Simulation summary

Formula & Symmetry & System & Method & Result & measured \\
\hline
cubic strontium nickel tantalum oxide (Sr2NiTaO6) & No. 225 & - & DFT-r2SCAN & net spin moment 0.10 μB/atom & - \\
tetragonal barium oxide (BaO) & No. 129 & - & DFT-HSE06 & calculated smallest direct gap 4.968 eV & BaO (NaCl type, Fm-3m): smallest direct gap 3.98 eV (single crystal, 2 K, direct gap at X point) \\
HgBe3S2Se2 & Pmm2 & +2% biaxial strain in the (010) plane, other dimensions held & r2SCAN+SOC & CBM effective mass 0.28 mₑ & - \\
HfTa2Nb3C6 & Cm & - & PET-MAD-S 1.6 (machine-learned potential) & average volume per atom 11.4 Å3/atom & - \\